HSE06 on r2SCAN geometries gives MgZnO₂ in space group Pmc2₁ doped to 2.6×10²¹ cm⁻³ with Mo on the Zn sublattice (12.5% of sites) (chemically ordered alloy, supercell of neutral dopants, lattice constants from undoped r2SCAN, m dopant site, SOC not included) (remark: not checked against measurements; the host is distorted throughout the cell; another form is close in energy, and other methods may prefer it; the valence band edge is ill-defined) a first moment of the lowest minority-spin Mo d conduction-band level above the VBM of 5.75 eV, a bottom of the lowest minority-spin Mo d level in the conduction band, above the valence band edge of 5.04 eV, a maximum energy of the lowest minority-spin Mo d-like conduction-band resonance above E_VBM of 6.78 eV, an occupancy of the lowest-energy minority-spin Mo d-like state in the CB of 0.0 % and a Mo weight of the lowest minority-spin Mo d level in the conduction band of 63 %.